{"formula": "La4GaPS2", "sg": "P2/m", "xc": "DFT-r2SCAN", "formation energy from the elements [eV/atom]": -1.8}
{"formula": "orthorhombic Ta2NbGe6", "sg": "C222, orthorhombic", "xc": "SevenNet-l3i5 (machine-learned potential)", "formation energy from the elements [eV/atom]": -0.3}
{"formula": "LiTiRuSb", "sg": "F-43m", "xc": "RPA@r²SCAN", "formation energy from the elements [eV/atom]": -0.6}
{"formula": "Rb2LaYO4", "sg": "P2/m", "xc": "DFT (LDA)", "formation energy from the elements [eV/atom]": -3.0}
{"formula": "orthorhombic Cd2Be2S3Se", "sg": "Pmm2, orthorhombic", "xc": "DFT-PBEsol", "formation energy from the elements [eV/atom]": -0.7}
{"formula": "orthorhombic Sr2Cu2Ga", "sg": "Immm, orthorhombic", "xc": "DFT-PBEsol", "formation energy from the elements [eV/atom]": -0.2}
{"formula": "hexagonal Mo4GaGeC2", "sg": "P-6m2, hexagonal", "xc": "DFT (LDA)", "remark": "doubtful: it includes the strain energy of another functional's geometry", "formation energy from the elements [eV/atom]": -0.2}
{"formula": "monoclinic Rh3Pt6ZnCd2", "sg": "C2/m, monoclinic", "xc": "DFT-r2SCAN", "formation energy from the elements [eV/atom]": -0.2}
{"formula": "Zn2GeSiAs4", "sg": "I-42m", "xc": "DFT (LDA)", "formation energy from the elements [eV/atom]": -0.1}
{"formula": "tetragonal CuAgZnTiS4", "sg": "I-4, tetragonal", "xc": "DFT-HSE06", "remark": "doubtful: it includes the strain energy of another functional's geometry", "formation energy from the elements [eV/atom]": -0.8}
{"formula": "Cd2Zn2Se3Te", "sg": "C2", "xc": "DFT-r2SCAN", "formation energy from the elements [eV/atom]": -0.7}
{"formula": "KNbS3", "sg": "Amm2", "xc": "DFT (LDA)", "formation energy from the elements [eV/atom]": -1.1}
{"formula": "rhombohedral Ti3Zr3Au2", "sg": "R32, rhombohedral", "xc": "r²SCAN+rVV10", "formation energy from the elements [eV/atom]": -0.4}
{"formula": "monoclinic rubidium cyanamide (Rb2CN2)", "sg": "C2/m, monoclinic", "xc": "optB86b-vdW", "formation energy from the elements [eV/atom]": -0.6}
{"formula": "rhombohedral Mg2Cu3Bi", "sg": "R-3m, rhombohedral", "xc": "DFT-HSE06", "formation energy from the elements [eV/atom]": 0.0}
{"formula": "tetragonal SrLaGe4", "sg": "I-4m2, tetragonal", "xc": "r²SCAN+D3(BJ)", "remark": "doubtful: it includes the strain energy of another functional's geometry", "formation energy from the elements [eV/atom]": -0.7}